According to r²SCAN+rVV10, a surface Ti atom (bonded to 8 Si, and to Cl of the adsorbate; level with the adsorbate-free surface's top heavy atom; one of 2 alike) beside reacted SiMe2Cl2 (split into C2H6ClSi (on Si and Ti) and Cl (on Ti)) on clean C54-TiSi₂(001) (coverage = 0.64/nm2) (remark: the thin slab distorts; the surface is metastable, as it has a lower form; other products may be lower) has a minimum Ti–Si bond length of 2.59 Å, a longest Ti–Si bond length of 2.92 Å and a Ti–Cl bond length to the adsorbate of 2.57 Å.